Computed values

* Ti$_{2}$ZrPb$_{3}$O$_{9}$ (No. 65): MACE-MPA-0 (machine-learned potential) frequency of the lowest Γ-point optical mode (negative values denote imaginary frequencies) -187.3 1/cm